| Crystal | Symmetry | System | Functional | Remark | Result |
|---|---|---|---|---|---|
| cubic Y2O3 | Ia-3 | Al on Y's site next to interstitial O, charge +1, spin 1/2, on the Y site with 6 O at a mean 2.28 Å, about C1 symmetry, nucleus: Y with 7 O at 2.23 to 2.51 Å, 2.25 Å from the atom with the most spin | DD-PBE0 on HSE06 geometries | this charge is never the stable one; the isotropic part lacks core polarization | isotropic hyperfine constant a of yttrium-89 6.10 MHz; ⁸⁹Y uniaxial hyperfine constant (A∥ − a_iso)/2 0.27 MHz |
| monoclinic HfO₂ | P2₁/c, #14 | W_Hf–V_Hf, net spin moment: 1 μB for charge +1, 0 μB for charge 0, metastable defect configuration for charge 0 | DD-r2SCAN | one charge is never the lowest (negative U); such values missed their lab check | vertical emission energy for recombination of a conduction band electron with the defect in charge state +1 2.67 eV; vertical photoionization energy for electron emission from charge state 0 5.98 eV |
| MoO₂(acetylacetonate)2 adsorbed on Mo(110) with an Zn precoverage of 14.3 nm⁻² | - | 1.75 nm² cell, acac: acetylacetonate | rev-vdW-DF2 | - | nearest surface Zn distance from adsorbate O 2.02 Å; largest C-C bond length inside the adsorbate 1.50 Å; longest Mo–O bond in the adsorbed species 2.13 Å; longest C–O bond in the adsorbed species 1.30 Å |
| alpha-Al2O3 | R-3c | La on Al's site next to Y on Al's site, charge 0, atom: Y with 10 O at 2.04 to 3.06 Å, part of the defect | DFT-r2SCAN | - | net Bader charge on Y in the ground state 2.16 e |
| unmodified MgO (100) surface | - | ordered monolayer of the alcohol C8H18O (R-OH → RO* + H*, R = octyl, H* on a surface anion) | BEEF-vdW on rev-vdW-DF2 geometries | this kind of calculation missed its lab check; at one density or more, protons moved, so the layer isn't quite the equation's product | molecular areal density of lowest energy per molecule (candidates 3.25, 3.79 and 4.55) 4.55 molecules/nm² |
| Cl-terminated Ge(100)-(2×1) (one Cl per dimer atom) | - | one impact of a neutral 25 eV Ar atom, incident at 0° to the surface normal, trajectory 0.90 Å from Cl (height 2.0 Å above the top) and 0.65 Å from a top-level Ge, 0 K slab, depth zero at the host's highest atom and increasing inward | r2SCAN molecular dynamics | one trajectory, not a mean | kinetic energy (KE) of the substrate atoms at a simulation time of 221.8 fs 8.36 eV; kinetic energy (KE) of the substrate atoms at a simulation time of 515.8 fs 6.86 eV |
| unsupported (101) thin film of I41/amd anatase TiO₂ with a thickness of 6 metal-atom layers | - | unpassivated slab, 2×1 in-plane supercell, 1 Si in place of Ti per 39 Å², dopants in the outermost cation plane | one-shot HSE06 on r2SCAN+rVV10 orbitals and geometries | not checked against measurements; one-shot gaps come out too wide in this compound; the k-mesh can miss a band edge | electron affinity of the surface near the dopants 4.46 eV; EA (far face) 4.27 eV; computed band-gap energy (counting any surface states) 4.13 eV |
| a-InGaZnO₄ model prepared by cooling at 3 K/ps | - | O atom (neighbours Ga at 1.83 Å (which has 4 O), Zn at 1.97 Å (5 O), In at 2.15 Å (5 O)), non-defective cell, melt-quench realization 6 | r2SCAN ΔSCF | not checked against measurements; a learned potential made the glass | ΔBE(O 1s) relative to the O mean in the defect-free film -0.23 eV |
| interstitial Cl in amorphous In-Ga-Zn oxide (In:Ga:Zn = 1:3:6) | - | at a site where it rests at charge -1 as a chloride ion, with Cl bonded to In at 2.55 Å, Zn at 2.58 Å, Zn at 2.64 Å, Fermi level at the conduction band minimum, against ½Cl2 | DFT-r2SCAN | a learned potential made the glass; not checked against measurements; one site in one model | ΔE_f (charge -1) -1.52 eV |
| orthorhombic MoN | Pnma, #62 | Bi_N | DFT-r2SCAN | not checked against measurements; the perfect host can distort, which makes this less sure | dissolution energy of Bi with bulk Bi and N₂ as reference states 11.29 eV |
| amorphous indium gallium zinc oxide with an atomic ratio of In:Ga:Zn = 1:3:2 | - | O atom (bonded to 1 In, 1 Ga and 1 Zn; to 2 In and 2 Zn without the defect; 2.77 Å from the defect) at interstitial H (charge -1; as a hydroxyl; nearest metals Zn at 2.4 Å, Ga at 2.4 Å, In at 2.7 Å, Zn at 2.8 Å and Zn at 2.8 Å) | HSE06 on r2SCAN geometries | such values missed their lab check; a learned potential made the glass; metals trap two of the electrons, and in HSE06 such forms are almost never as stable as charge +1 | ¹⁷O quadrupolar coupling constant C_Q 4.25 MHz |
| amorphous gallium zinc oxide with an atomic Ga:Zn ratio of 2:1 | - | Ga atom (bonded to 5 O; to 4 O without the defect; 3.77 Å from the defect) at an O vacancy (charge 0; the missing O was bonded to 2 Ga and 1 Zn; nearest metals Ga at 1.5 Å, Ga at 1.6 Å, Zn at 2.4 Å, Zn at 3.1 Å and Ga at 3.2 Å) | LAK on r2SCAN geometries | such values missed their lab check; a learned potential made the glass | nuclear quadrupole coupling constant C_Q of ⁷¹Ga 17.8 MHz |
| adsorbate-free wurtzite-type ZnO(10-10) | - | C atom (in C2H6N; bonded to 3 H and N; one of 2 alike) of the adsorbed product of the step Sn(NMe2)4 → Sn(NMe2)3* + NMe2*, adsorption density 0.75 nm⁻² | r2SCAN ΔSCF on r2SCAN+rVV10 geometries | its lab check passed, but had no case like this; the product may have lower forms | E_B(C 1s) (adsorbate-free surface E_vac = 0, calibrated to one experimental line) 290.10 eV |
| monoclinic O₂Zr | P2₁/c, #14 | Ta_Zr–Y_Zr, charge 0, atom: O with 1 Ta at 1.91 Å, 1 Zr at 2.19 Å and 1 Y at 2.23 Å, 1.9 Å from the defect | r2SCAN ΔSCF | such values missed their lab check | O 1s BE shift referenced to the same crystallographic site in the pristine host 0.12 eV; O 1s core-level binding energy shift relative to the average over O sites in the perfect crystal -0.10 eV; initial-state O 1s binding-energy shift with respect to the corresponding site in the pristine crystal 0.12 eV; final-state term of the O 1s CLS (referenced to the equivalent site in the defect-free bulk) 0.00 eV |
| GeS₂ glass | - | reaction Ge-S + HCl → Ge-Cl + H-S of one molecule with one Ge-S bond, before reaction, molecule next to a 2.21 Å scissile bond chosen as representative, where the attacked germanium has 4 S ligands and the leaving sulfur binds 2 Ge at 98° to the bond | r2SCAN+rVV10 | a learned potential made the glass | Bader effective charge of the Ge being attacked 1.35 e; Bader charge on the leaving S atom -0.69 e; partial charge (Bader) on the molecule's Cl -0.39 e; q_Bader(transferred H) 0.33 e |
| SiHI2 adsorbed on Si-terminated Mo3Si(110) precovered with 3.7 N(CH3)2 per nm² | - | 1.35 nm² cell | RPBE//rev-vdW-DF2 | the same calculation in rev-vdW-DF2 missed its lab check on clean surfaces; the layer rearranges into a higher form than its reference, and a lower one may exist; an adsorbed state may be short-lived; the search may have missed a lower arrangement of the layer | coverage-induced change in adsorption energy from the clean surface (positive if weaker) 1.23 eV |
| N on Si's site with added H near the interface of pseudomorphic Si0.75Ge0.25 on Si(001) | - | 0.3 Å on the silicon side of interface no. 1 | DFT-r2SCAN | one site in one model; not checked against measurements | binding energy of H relative to a free H atom (positive if bound), charge state 0 before and after binding 2.95 eV; binding energy relative to an isolated H atom (positive if bound) with the Fermi level at the valence band maximum of Si₀.₇₅Ge₀.₂₅ 2.95 eV; BE w.r.t. free H atom (positive = bound, midgap E_F in Si₀.₇₅Ge₀.₂₅) 2.95 eV; binding energy relative to an isolated H atom with the Fermi level at the conduction band minimum of Si₀.₇₅Ge₀.₂₅ (positive = bound) 2.78 eV |
| bilayer of a-HfO₂ on top of a-InGaZnO₄ | - | O atom (bonded to 2 Zn at 1.87 to 2.12 Å, 1 Ga at 1.90 Å and 1 In at 2.29 Å; 4.5 Å from the defect's centre; 1.4 Å into the amorphous InGaZnO4 from the interface) at an O vacancy (charge +2; 2.4 Å into the amorphous InGaZnO4 from the interface) in a stack | PBEsol ΔSCF on HSE06 geometries | atoms' shifts narrowly missed their lab check; one small model of the interface; includes a wider rearrangement of the stack; atoms move off their sites | O 1s chemical shift from the average binding energy in the bulk-like region of the amorphous InGaZnO₄ in the absence of the defect 0.23 eV; O 1s ΔBE (initial-state part, ref. mean BE inside a-InGaZnO₄ without the defect) 0.27 eV; core-hole screening part of the oxygen 1s XPS peak shift from the mean position inside the defect-free amorphous InGaZnO₄ layer -0.04 eV |
| amorphous In-Ga-Zn oxide (In:Ga:Zn = 2:1:3) | - | O atom (neighbours Zn at 1.94 Å (which has 4 O), Ga at 1.96 Å (5 O), Zn at 2.03 Å (4 O), Zn at 2.06 Å (5 O); 3.04 Å from the defect) at an O vacancy holding one H (charge +1; as H on metal; the missing O was bonded to 1 In and 2 Zn; nearest metals Zn at 1.8 Å, In at 2.0 Å, Zn at 2.6 Å, Zn at 3.4 Å and Zn at 3.4 Å) | r2SCAN ΔSCF | not checked against measurements; a learned potential made the glass; without the cell's charged background, about 0.2 eV higher per unit of positive charge | ΔBE(O 1s) relative to the O mean in the defect-free film 0.67 eV |
| outward diffusion of N at the Ru(10-11) surface | - | the most weakly bound atom of an adsorbed layer of 4.5 N atoms/nm² (3 per cell), with the others left on the surface, from its most stable site up to 2.15 Å deep to that on the surface | BEEF-vdW on rescaled rev-vdW-DF2 geometries | not checked against measurements | overall ΔE‡ (no ZPE correction) 0.00 eV |
| lone Cr adatom at a square-microfaceted A step on Al(111) | - | - | transition-state theory on PBEsol with r2SCAN+rVV10's prefactor | the same calculation in r2SCAN+rVV10 missed its lab check on barriers; the prefactor is assumed, and may be tenfold off; only a scale, as the barrier is under 3 kT | step-down rate per path via exchange with a step-edge atom at 25 °C 2.9e+11 s⁻¹; step-down rate per path via exchange with a step-edge atom at 100 °C 4.3e+11 s⁻¹; step-down rate per path via exchange with a step-edge atom at 250 °C 6.8e+11 s⁻¹; step-down rate per path via exchange with a step-edge atom at 400 °C 8.7e+11 s⁻¹ |
| β-Mo₂N, clean (001) surface | - | ordered monolayer of the thiol C12H26S (R-SH → RS* + ½ H2, R = dodecyl) | optB88-vdW on rev-vdW-DF2 geometries | this kind of calculation missed its lab check; r2SCAN+rVV10's magnetism here may be an artefact | surface coverage giving the lowest energy per molecule, out of 3.69 and 5.54 3.69 molecules/nm² |
| clean GaAs(110) slab | - | surface Ga atom (bonded to 3 As, and to Co of the adsorbate; 0.3 Å below the adsorbate-free surface's top heavy atom) beside intact adsorbed CoCp(CO)2, adsorption density 0.74 nm⁻² | HSE06 ΔSCF on r2SCAN+rVV10 geometries | its lab check passed, but had no case like this | binding energy offset of the gallium 2p3/2 photoemission peak from the substrate's own peak 0.16 eV |
| WO₃ glass | - | reaction W-O + H2O → W-OH + H-O of one molecule with one W-O bond, before reaction, molecule next to a 1.83 Å scissile bond chosen as representative, where the attacked tungsten has 6 O ligands and the leaving oxygen binds 2 W at 112° to the bond | r2SCAN+rVV10 | a learned potential made the glass; other bonds change too; its cells are open ones, with large voids | distance between the attacked W and the leaving O 1.82 Å; internuclear distance r between the attacked tungsten and the oxygen of the attacking molecule 3.68 Å; distance d(O–H) between the molecule's O and the H being transferred 1.01 Å; distance between the leaving O and the transferred H 4.50 Å |
| clean AlN(10-10) slab | - | C atom (in C12H10Co2O6; bonded to H, 2 C and 2 Co) of reacted dicobalt hexacarbonyl tert-butylacetylene (rearranged), adsorption density 0.59 nm⁻² | r2SCAN on r2SCAN+rVV10 geometries | other products may be lower | net Bader charge of the carbon atom in the ground state -0.24 e |
| tetragonal GeO₂ | - | Si_Ge–V_O, q = +1, S = 1/2, approximately C_2v symmetry | DD-PBE0 on HSE06 geometries | this charge is never the stable one | total net spin on germanium atoms 0.52 electrons; total net spin on oxygen atoms 0.45 electrons; total net spin on silicon atoms 0.03 electrons |
| F-terminated Si(100)-(2×1) (one F per dimer atom) | - | surface Si atom (bonded to F and 2 Si, and to O of the adsorbate; 1.4 Å below the adsorbate-free surface's top heavy atom; one of 3 alike) beside reacted RuO4 (split into O2Ru (on Si) and 2 × O (on Si)), adsorption density 0.85 nm⁻² | r2SCAN+rVV10 | other products may be lower | d(Si–F) 1.59 Å; Si–Si bond length 2.34 Å; silicon–oxygen bond distance to the adsorbate 1.63 Å |
| cubic Al₃Sc | Pm-3m, #221 | L1_2, strain applied along the (110) plane normal, no lateral relaxation | DFT-r2SCAN | - | volume strain ε_V in tension at ε = 18% 18.0 %; volume strain ε_V in tension at ε = 21% 21.0 % |
| c-BN | - | B_N, charge +3, spin 1/2, about C1 symmetry, nucleus: B with 3 N at 1.52 to 1.57 Å and 1 B at 1.74 Å, 1.74 Å from the atom with the most spin | r2SCAN on HSE06 geometries | this charge is never the stable one | C_Q(¹¹B) 0.91 MHz; net spin within the atom's Voronoi cell 0.181 electrons |
| InP | F-43m, #216 | ordered alloy with Al substituting for 1 of 8 In atoms, electrically neutral F-43m cell of In₇AlP₈, shear loading along [11-2] on (111), fully relaxed apart from the imposed shear | DFT-r2SCAN | - | length of the most stretched In–P bond at 17.5% shear strain 2.608 Å; length of the most stretched In–P bond at 21% shear strain 2.619 Å; length of the most stretched In–P bond at 24.5% shear strain 2.633 Å; length of the most stretched In–P bond at 28% shear strain 2.647 Å; length of the most stretched In–P bond at 31.5% shear strain 2.663 Å; length of the most stretched In–P bond at 35% shear strain 2.681 Å |
| H-covered Ge(001)-2×1 | - | reaction H* + H* → H2(g) (recombinative desorption) at neighbouring atoms of two dimers in one row (Ge-H and Sn-H), 2.56 nm² cell | r2SCAN+rVV10 | - | TS distance between the two H atoms that become bonded 1.01 Å; R(Ge-H) in the transition-state geometry, bond broken 1.82 Å; R(Sn-H) in the transition-state geometry, bond broken 2.03 Å; lower limit of the transition-state imaginary frequency 618 cm⁻¹ |
| tetragonal (P42/nmc) ZrO2 with C on 1.56% of the anion sites and compensating vacancies on 1.56% of the O sites | - | stress-free, Zr32CO62 cell | r2SCAN+rVV10 | - | cell volume per cation 33.56 Å^3 |